DFT results

| Compound | Symmetry | Case | Method | Remark | Result | observed |
|---|---|---|---|---|---|---|
| free pair of neutral cadmium and thallium atoms | - | lowest-energy electronic solution found | scalar-relativistic r²SCAN | - | highest occupied orbital energy (0.9 Å apart) -6.55 eV; highest occupied orbital energy (1 Å apart) -6.69 eV; highest occupied orbital energy (1.1 Å apart) -5.71 eV; highest occupied orbital energy (1.2 Å apart) -4.69 eV; highest occupied orbital energy (1.3 Å apart) -5.31 eV; highest occupied orbital energy (1.4 Å apart) -5.06 eV | - |
| Ni3Si | Pm-3m | C migration by the interstitial mechanism | PBEsol + harmonic transition-state theory on rescaled r²SCAN geometries and vibrations | not checked against measurements | log10 of the diffusivity in m²/s (100 °C) -34.4; log10 of the diffusivity in m²/s (400 °C) -21.3; log10 of the diffusivity in m²/s (800 °C) -15.2; activation energy of diffusion (Arrhenius slope at 400 °C) 2.19 eV; log10 of the diffusion prefactor D0 in m²/s (400 °C) -4.9 | - |
| reaction Mo(Cp)* + H* → Mo* + CpH* on Si-terminated Mo3Si(110) | - | - | harmonic transition-state theory on RPBE//rev-vdW-DF2 | a lower minimum lies just before the saddle; only an estimate, as no saddle converged | log10 of the forward rate constant in s⁻¹ (200 °C, per site at unit coverages) -15.9; log10 of the forward rate constant in s⁻¹ (300 °C, per site at unit coverages) -10.7; log10 of the forward rate constant in s⁻¹ (400 °C, per site at unit coverages) -7.1 | - |
| Si | - | complex of H in an interstitial position and an Au substitutional, charge 0, spin 1, about Cs symmetry, nucleus: Si with 3 Si at 2.33 to 2.35 Å and 1 Au at 2.36 Å, 2.36 Å from the atom with the most spin | PBEsol on HSE06 geometries | the ground state is unsure; the isotropic part lacks core polarization | isotropic ²⁹Si hyperfine coupling a -9.33 MHz; axial ²⁹Si hyperfine coupling b (A∥ = a + 2b) -4.60 MHz | - |
| the Al vacancy on Al-terminated Os2Al3-type Ru2Al3(001) | - | ideal cut, lowest-energy termination | r²SCAN + transition-state theory with r²SCAN vibrations | this method missed its lab check on pure metals' adatoms; uses lower magnetic states in which it wasn't relaxed | log10 of the defect's own diffusion coefficient in cm²/s at 300 °C -15.3; log10 of the surface mass-transport diffusivity δD in cm³/s at 100 °C (stoichiometric crystal) -54.9; log10 of the surface mass-transport diffusivity δD in cm³/s at 300 °C (stoichiometric crystal) -38.9; log10 of the surface mass-transport diffusivity δD in cm³/s at 400 °C (stoichiometric crystal) -34.4 | - |
| dissociation of adsorbed CH₃CH(CH₃)N into adsorbed CH₃C(CH₃)N and H on Cu(111) | - | - | rev-vdW-DF2 | not checked against measurements | reaction energy (each species adsorbed separately) -0.02 eV | - |
| Ga₃Pt₂ | P3̄m1 | r2SCAN-optimized geometry | HSE06 + Boltzmann transport with a constant mean free path | the same calculation in r2SCAN missed its lab check | apparent carrier density from the size of the mean Hall coefficient at 295 K 1.66 ×10²² cm⁻³; Hall mobility at 295 K per nm of mean free path 2.29 cm²/(V s) | - |
| V_O with 2 added F near the a-Al₂O₃/a-InGaZnO₄ interface | - | 0.7 angstroms inside the InGaZnO₄ (amorphous) from interface 2 | HSE06 hybrid DFT | one site in one model | net spin moment (charge state +2) 0.00 μB | - |
| polar orthorhombic (Pca21) HfO2 with Zn on 9.38% of the cation sites and compensating vacancies on 4.69% of the O sites | - | stress-free, one quasi-random Hf29Zn3O61 cell | HSE06 hybrid DFT | not checked against measurements | mean optical permittivity 4.32 | - |
| Rh | Fm3̄m | (100) facet, without surface reconstruction | r²SCAN+rVV10 on rescaled PBEsol geometries | not checked against measurements | work function 5.2 eV | work function 5.3 eV (single crystal, (100) face, recommended from several methods) |
| low-density amorphous InGaZnO₄ (4.75 g/cm³) | - | O atom (bonded to 1 In, 1 Ga and 1 Zn at 1.88 to 2.07 Å), pristine, quenched model 8 | r2SCAN meta-GGA | such values missed their lab check; a learned potential made the glass | quadrupole coupling C_Q of ¹⁷O 5.37 MHz; field-gradient asymmetry η 0.29 | - |
| noncentrosymmetric orthorhombic Pca2₁ polymorph of HfO₂ | - | (101) film at 0% in-plane biaxial strain, single-domain switching via the tetragonal structure | DFT-LDA | the same calculation in r2SCAN+rVV10 missed its lab check; real films switch at far lower fields | intrinsic coercive field from the path's steepest slope (forward) 19.9 MV/cm; intrinsic coercive field from the path's steepest slope (backward) 19.9 MV/cm | - |